formula; space group; system; method; remark; result; experiment
scandium oxybromide (ScOBr); No. 12; -; r2SCAN+D3(BJ); doubtful; hole mass (harmonic mean over directions) 1.319 m_e; -
ordered BiSe1.75S0.25; No. 8; -2.4% uniaxial strain along [010]; rev-vdW-DF2; -; "hole mass (harmonic mean over directions) 0.236 m_e; energy relative to the unstrained cell 2.900 meV/atom; uniaxial stress, positive in tension -1.403 GPa"; -
GaBN2; No. 156; +2% biaxial strain in the (0001) plane, other dimensions held; MVS; -; hole mass (harmonic mean over directions) 0.694 m_e; -
SrCdSCl2; No. 10; -; TASK; doubtful; hole mass (harmonic mean over directions) 0.868 m_e; -
PbTi2SnO6; No. 38; -1% uniaxial strain along [100]; r²SCAN; doubtful; hole mass (harmonic mean over directions) 0.610 m_e; -
TiO2(B); C2/m; -; LDA; -; hole mass (harmonic mean over directions) 3.663 m_e; TiO2 (anatase, I41/amd): hole mass 0.8 m_e
ordered MgSe0.5S0.5; No. 115; -1% uniaxial strain along [100]; mBEEF; doubtful; hole mass (harmonic mean over directions) 0.742 m_e; -
indium sulfide (In2S3); No. 167; -; r²SCAN; -; hole mass (harmonic mean over directions) 0.720 m_e; -
C4H3N3; No. 7; -; LDA; doubtful; hole mass (harmonic mean over directions) 4.923 m_e; -
half-Heusler TiNiPb; -; -; SCAN+rVV10; -; hole mass (harmonic mean over directions) 0.704 m_e; -
Cs4Ag2PBi; Amm2; -; GGA-PBEsol; -; "hole mass (harmonic mean over directions) 1.012 m_e; median energy of the optical transitions 2.946 eV"; -
Sc2S2Se; No. 71; +1.5% shear strain between [001] and [100]; SCAN+rVV10; doubtful; hole mass (harmonic mean over directions) 0.350 m_e; -
C6H6BrN; No. 11; at 6 GPa; r2SCAN+D3(BJ); doubtful; hole mass (harmonic mean over directions) 2.580 m_e; -
YbHOSe; No. 11; -; MS2; doubtful; hole mass (harmonic mean over directions) 0.763 m_e; -
Li14P2N6O3; No. 147; -1.2% biaxial strain in the (0001) plane; TPSS; -; hole mass (harmonic mean over directions) 2.223 m_e; -
Li4OBr2; No. 139; +1% biaxial strain in the (110) plane; LDA; -; hole mass (harmonic mean over directions) 2.352 m_e; -